First-principles data

crystal & space group & system & method & remark & result \\
\hline
interstitial B atom at the MoSi$_2$(110) (tetragonal) / Ru(0001) coincidence heterointerface & - & ground-state site, 1 solute atom / 1.24 nm², 7:19 surface-cell match, in-plane rotation 4.2°, strain in Ru 1.6% and 1.3% & r²SCAN & an idealized interface, with no sites tried inside the Ru & closest B-Si separation at the solute atom 1.96 Å; closest B-Ru separation at the solute atom 2.01 Å; closest B-Mo separation at the solute atom 2.32 Å; q$_{Bader}$ of the B solute -1.23 e; V$_{Vor}$(B solute) 9.1 Å3 \\
the reaction cyclo[CH(SiI2)CHCHCHCH]* → (Cp)* + SiI2* on Si-terminated ZrSi2(021) (axes c < a < b) & - & - & harmonic transition-state theory on r2SCAN+rVV10//rev-vdW-DF2 & the same calculation in rev-vdW-DF2 missed its lab check on barriers; the barrier may be far too high, as the top wasn't joined to the reactant; no saddle, as the path falls straight to the products & log10(k$_f$/s⁻¹) at 200 °C 9.9; log10(k$_f$/s⁻¹) at 300 °C 10.6; log10(k$_f$/s⁻¹) at 400 °C 11.1; lg(k$_{rev}$/s⁻¹) at 300 °C, site-normalised, unit coverages 4.9 \\
Si(110), with one H on each top Si atom, then modified (added HCl: 0.8 per nm²) & - & recoil ejection of Cl from the surface, kick along the outward normal to the Cl atom, which has 1 Cl-Si bond to the surface and lies 0.85 Å below the highest atom, 1.25 nm² cell at 0 K & r²SCAN & - & pre-recoil Cl–Si bond distance between the kicked species and the surface 2.09 Å; q$_{Bader}$ of the kicked Cl (before the kick) -0.75 e \\
Si$_2$H$_6$* → SiH$_3$SiH$_2$* + H* on CoSi$_2$(111), Si-terminated, 5.4 SiCl nm⁻² precoverage & - & cell cross-section 1.12 nm^2 & harmonic transition-state theory on RPBE//rev-vdW-DF2 & an adsorbed state may be short-lived & lg(k$_{rev}$/s⁻¹) at 300 °C, site-normalised, unit coverages 3.2 \\
α-Si3N4 & P31c & Gd on Si's site, on the 6c site with 4 N neighbours at a mean 1.74 Å & DD-RSH-CAM & an unsure finite-size correction; the carriers may be the host's own; a charge may not be stable; this method missed its lab check; 4f levels left out & (5-/3-) charge transition level above the VBM 6.86 eV; (5-/3-) charge transition level below the CBM 0.40 eV \\
baddeleyite (ZrO$_2$) & - & complex formed by Ti at the Zr position and N at the O position, charge +3, at a 3-fold site of O, C1 symmetry, local vibrational mode: the only one & RPBE at r2SCAN's lattice & its lab check passed, but had no case like this & harmonic frequency ω 902 cm^-1 \\
amorphous In-Ga-Zn oxide (In:Ga:Zn = 2:3:1) & - & Ga atom (with a share of the trapped electrons; neighbours O at 1.88, 1.91 and 1.95 Å; nearest metal In at 2.65 Å; 1.81 Å from the defect) at an O vacancy (charge 0; the missing O was bonded to 1 In and 2 Ga; nearest metals In at 1.3 Å, Ga at 1.8 Å, Ga at 2.4 Å, In at 3.3 Å and Zn at 3.5 Å) & r²SCAN & a learned potential made the glass & additional s electron count in the atom's sphere compared with its defect-free value 0.09 \\
the transition state for diffusion of N into the Si/Ti-terminated TiSi(210) surface & - & axes b < c < a, 1.0 N atoms/nm², between its most stable site up to 2.15 Å deep and that 2.15 to 4.3 Å deep & rev-vdW-DF2 & - & h_N above the clean-surface top atomic plane -3.24 Å; shortest N–Si distance 1.76 Å; shortest N–Ti distance 1.89 Å; Bader charge on N -1.75 e \\
wurtzite GaN co-doped with Zn (8.33% of cation sites) and Hf (8.33% of cation sites) & - & (0001) film under 0% biaxial strain, one quasirandom Ga$_{40}$Zn$_4$Hf$_4$N$_{48}$ supercell, lowest of the unconstrained polarization-reversal paths found, 48 f.u. reversed & r²SCAN & not checked against measurements & ferroelectric switching barrier 97.9 meV per formula unit \\
non-crystalline In-Ga oxide of metal composition In:Ga = 1:5 & - & O atom (bonded to 3 Ga; 3.22 Å from the defect) at an O vacancy (charge +2; the missing O was bonded to 1 In and 2 Ga; nearest metals Ga at 2.4 Å, Ga at 2.6 Å, In at 2.6 Å, In at 3.0 Å and Ga at 3.1 Å) & r²SCAN & such values missed their lab check; a learned potential made the glass; includes a lasting rearrangement of the glass & ¹⁷O C_Q 5.49 MHz; electric field gradient asymmetry parameter 0.22 \\
freestanding ZrO$_2$ membrane with (001) faces and 6 cation layers, derived from the polar oIII polymorph (Pca2_1) & - & polar axis along c, 1×2 cell of 53 Å² with 2 Lu on Zr sites in the middle layers, 1 O vacancy, and 2 each of OH⁻ added on the positive face and H⁺ on the negative face & r2SCAN+rVV10 & not checked against measurements; the doped film is only metastable & mean doping-induced bond-vector change in cation layer 1 from the positive polar face 0.02 Å; mean doping-induced bond-vector change in cation layer 2 from the positive polar face 0.05 Å; mean doping-induced bond-vector change in cation layer 3 from the positive polar face 0.17 Å; mean doping-induced bond-vector change in cation layer 4 from the positive polar face 0.32 Å; mean doping-induced bond-vector change in cation layer 5 from the positive polar face 0.52 Å; mean doping-induced bond-vector change in cation layer 6 from the positive polar face 0.49 Å \\
amorphous In-Ga-Zn oxide (In:Ga:Zn = 3:2:1) & - & O atom (neighbours Ga at 1.85 Å (which has 4 O), Ga at 1.90 Å (3 O), Zn at 1.91 Å (3 O); 2.63 Å from the defect) at an O vacancy with one H 3.4 Å away (charge 0; as H on metal; the missing O was bonded to 1 Ga and 3 Zn; the metals nearest to the vacant site are Zn at 1.7 Å, Ga at 1.8 Å, Zn at 2.0 Å, In at 3.2 Å and Ga at 3.5 Å) & r²SCAN & not checked against measurements; a learned potential made the glass; this form is never the stable one in HSE06 & ¹⁷O isotropic hfcc -41.6 MHz; ¹⁷O hyperfine coupling A$_{xx}$ (smallest-magnitude principal value) -29.5 MHz; intermediate-magnitude principal value of the ¹⁷O hyperfine tensor -29.6 MHz; ¹⁷O HFC tensor principal value of greatest magnitude -65.7 MHz \\
GaN & P63mc & interstitial N at the perfect basal screw dislocation, Burgers vector 1/3⟨11-20⟩, line along ⟨11-20⟩, core structure: shuffle set, in the middle of a six-membered ring, one defect per 12.7 Å of line & r²SCAN & not checked against measurements & ε(+2/+1) − E$_{VBM}$,bulk at the core 0.37 eV; ε(+1/0) − E$_{VBM}$,bulk at the core 0.66 eV; ε(0/-1) − E$_{VBM}$,bulk at the core 1.26 eV; Fermi level above the bulk VBM at which the defect in the bulk changes between charge states +1 and 0 1.49 eV; Fermi level above the bulk VBM at which the defect in the bulk changes between charge states 0 and -1 2.05 eV \\
Ge (Fd-3m) substitutionally doped with 1.4×10²¹ cm⁻³ Zn (3.12 at.%) & - & neutral dopants arranged periodically, fixed undoped r2SCAN cell, without spin-orbit interaction, E$_c$ evaluated at L & TASK on r2SCAN geometries & not checked against measurements & host-core-aligned shift of the valence band maximum (VBM) with doping 0.356 eV; valence-band-edge spectral weight after doping 89 %; atom-projected weight of Zn at the valence band edge E$_V$ 5.6 %; dopant-induced CB edge shift (host-core reference) 0.193 eV; CBM spectral weight 92 %; CBM weight on Zn 1.2 % \\
Zn_6/β-Mo$_2$N(001) (bare surface) & - & unreacted on the surface & RPBE & the same calculation in r2SCAN+rVV10 missed its lab check & energy of the heaped or upright form relative to the flat-lying form 0.84 eV \\
aqueous-phase B–O bond scission by H2O, assisted by H$_3$PO$_4$, in the B(OH)F–OSi(OH)$_3$ cluster model of borosilicate glass & - & with 3 extra explicit water molecules and 1 M etchant, via an associative route & PBE0-D3(BJ)/SMD//B3LYP-D4 & this method missed its lab check; no saddle was found, so a constrained structure stands in for it & relative Gibbs energy of TS4 (B-O bond breaking, 25 °C, separated reactants set to zero) 36.4 kJ/mol \\